Compound  Space group  Functional  Result
TiVSbO<sub>6</sub>  P-42<sub>1</sub>m, tetragonal  r2SCAN+U  calculated direct gap E<sub>g</sub>^dir 0.94 eV
Hg<sub>2</sub>SnSiP<sub>4</sub>  I-4, tetragonal  HSE06  calculated direct gap E<sub>g</sub>^dir 1.17 eV
Cs2GeAs2  Ibam  HSE06  calculated direct gap E<sub>g</sub>^dir 1.95 eV; calculated E<sub>gap</sub> with SO coupling 1.55 eV
Cu<sub>2</sub>In<sub>2</sub>TeS<sub>3</sub>  C2, monoclinic  HSE06  calculated direct gap E<sub>g</sub>^dir 1.05 eV; calculated E<sub>gap</sub> with SO coupling 0.99 eV
Na<sub>2</sub>B<sub>4</sub>N<sub>5</sub>H  Pnma, orthorhombic  PBEsol  calculated direct gap E<sub>g</sub>^dir 2.82 eV
hexagonal GdInO<sub>3</sub>  -  HSE06  calculated direct gap E<sub>g</sub>^dir 3.67 eV; calculated E<sub>gap</sub> with SO coupling 3.42 eV
KYHfTiO6  P21/c  HSE06  calculated direct gap E<sub>g</sub>^dir 4.58 eV
IrVO<sub>4</sub>  Cmcm, orthorhombic  r2SCAN+U  calculated direct gap E<sub>g</sub>^dir 0.89 eV